r²SCAN gives WRu3 (space group I4/mmm) a states at the Fermi level per eV per atom of its element (W 5d) of 0.51 and a states at the Fermi level per eV per atom of its element (Ru 4d) of 0.80.